- tetragonal MgSe3Zn2 in P-4m2, tetragonal: DFT-r2SCAN calculated smallest direct gap 2.204 eV
- trigonal AsHMgSr in P3m1, trigonal: GW (G0W0 from HSE06) calculated smallest direct gap 3.559 eV